DFT results

| compound | space group | system | method | cubic anharmonicity of the forces at classical thermal amplitudes as a percentage of the harmonic term | four-phonon share of heat-carrying phonon scattering in per cent | wave-like tunneling share of κL in percent |
|---|---|---|---|---|---|---|
| ScGaTeO6 | P-31c | temp. 300 K | r2SCAN | 13 | 2 | 3 |
| Ba2ZnSi2O7 | C2/c | at 600 K | r2SCAN | 21 | 12 | 24 |
| ordered Hg0.5Cd0.5Te | P-4m2 | temp. 300 K | r2SCAN+rVV10 | 25 | 44 | 8 |
| ZnPdGaO4 | C2/m | temp. 300 K | r2SCAN | 17 | 3 | 6 |